Compound; Symmetry; Theory; Remark; ΔE_mix vs. Pnma ZrTe and Pnma ZrS [meV per atom]
Zr4TeS3; Pmm2; hybrid DFT (HSE06); doubtful: the cell and its end members may not have kept one structure; 90.15